crystal; system; functional; remark; migration barrier in the easiest direction minus the bulk's, plus the segregation energy [eV]
diffusion of the pair of substitutional Zr and a vacancy on Si sites along the (114)[1-10] symmetric tilt grain boundary in C11b WSi2; -; DFT-PBEsol; "not checked against measurements; may be too low, as the bulk's cell is small"; -2.47
diffusion of the Si vacancy along the coincidence interface of tetragonal MoSi2(110) with Ti-terminated TiN(111); domain-matched at 4:9 surface unit cells, 0.1° twist, TiN carrying strains of 0.9% and 0.6%; DFT-PBEsol; "the same calculation in r2SCAN missed its lab check; an idealized interface"; 0.15